Calculated properties

Task: estimate the RPBE//rev-vdW-DF2 result for the reaction Ru(dmbd)(CO)3* → Ru(CO)3* + dmbd* on Ru(10-15) precovered with 1.2 dmbd per nm² (1.69 nm² cell, dmbd: 2,3-dimethylbutadiene).
Answer: transition-state energy referenced to the vapour-phase reactant -0.39 eV

Task: estimate the r2SCAN+rVV10//rev-vdW-DF2 result for scission of surface-bound IrCl(CO)3 into surface-bound IrCl(CO)2 and CO on Ir(111) predosed with Zn to 15.5 atoms/nm² (simulation cell of 1.03 nm² in the surface plane) (remark: the same calculation in rev-vdW-DF2 missed its lab check on clean surfaces' barriers; the barrier may be too high, as the path starts above the reactants' lowest state; the path may rise further; only an estimate, as no saddle converged; further bonds break past the saddle).
Answer: transition-state energy referenced to the vapour-phase reactant -0.21 eV

Task: estimate the r2SCAN+rVV10//rev-vdW-DF2 result for the bond-breaking step CH3CH2OH* → CH2CH2OH* + hydrogen adatom on molybdenum (110) with a preadsorbed C6H6 density of 1.7 nm⁻² (simulation cell of 1.75 nm² in the surface plane) (remark: the same calculation in rev-vdW-DF2 missed its lab check on clean surfaces' barriers; any barrier to entering the layer is left out).
Answer: transition-state energy referenced to the vapour-phase reactant -0.16 eV

Task: estimate the optB88-vdW//rev-vdW-DF2 result for the reaction SiH3CH3* → CH3* + SiH3* on Ru/Si-terminated CsCl-type RuSi(110) precovered with 7.2 Cl per nm² (0.97 nm² cell) (remark: the same calculation in rev-vdW-DF2 missed its lab check on clean surfaces' barriers; the barrier may be too high, as the path starts above the reactants' lowest state; the surface itself rearranges; the layer rearranges into a higher form than its reference, and a lower one may exist).
Answer: transition-state energy referenced to the vapour-phase reactant 0.65 eV and change in transition-state energy from the clean surface, with both energies relative to the gas 0.76 eV

Q: What does rev-vdW-DF2 give for the reaction Al(CH3)2Cl* → Al(CH3)2* + Cl* on Al-terminated γ-TiAl(110) precovered with 8.8 CH3 per nm² (simulation cell of 1.37 nm² in the surface plane) (remark: this method missed its lab check on clean surfaces' barriers; the layer has a lower arrangement that the search missed; the barrier may be too high, as the path starts above the reactants' lowest state; the saddle has no imaginary mode on a rigid slab; the surface itself rearranges; counts from the reactant's rearranged layer; the top may be too high, as its layer is in a higher form than the reactant's; the search may have missed a lower arrangement of the layer; may include a further rebuilding of the surface; the layer is metastable)?
A: The transition-state energy referenced to the vapour-phase reactant is 0.93 eV.

Q: What does optB88-vdW//rev-vdW-DF2 give for the reaction Ti(C6H6)2* → Ti(cyclo[CCHCHCHCHCH])(C6H6)* + H* on Si-terminated C54-TiSi2(111) precovered with 8.8 Cl per nm² (simulation cell of 1.82 nm² in the surface plane) (remark: the same calculation in rev-vdW-DF2 missed its lab check on clean surfaces' barriers; the layer has a lower arrangement that the search missed; the barrier may be far too high, as the path may not begin at the reactant's lowest pose; the surface itself rearranges; the layer rearranges into a higher form than its reference, and a lower one may exist; may include a further rebuilding of the surface; any barrier to entering the layer is left out; only an estimate, as no saddle converged)?
A: The transition-state energy referenced to the vapour-phase reactant is -0.58 eV.

Q: What does rev-vdW-DF2 give for MoO2Cl2* dissociation to MoO2Cl* + Cl* on the (112) face of Si-terminated tetragonal MoSi2 carrying 4.0 N(CH3)2 per nm² (simulation cell of 1.24 nm² in the surface plane) (remark: this method missed its lab check on clean surfaces' barriers; the saddle has no imaginary mode on a rigid slab; the surface itself rearranges; any barrier to entering the layer is left out)?
A: The transition-state energy referenced to the vapour-phase reactant is -2.46 eV.

Q: What does r2SCAN+rVV10//rev-vdW-DF2 give for the reaction Ru(acac)2(CO)2* → Ru(acac)(CO)2* + acac* on Al-terminated RuAl(100) precovered with 14.9 Al per nm² (1.61 nm² cell, acac: acetylacetonate) (remark: the same calculation in rev-vdW-DF2 missed its lab check on clean surfaces' barriers; the layer is metastable; DFT didn't follow the whole path)?
A: The transition-state energy referenced to the vapour-phase reactant is -1.30 eV.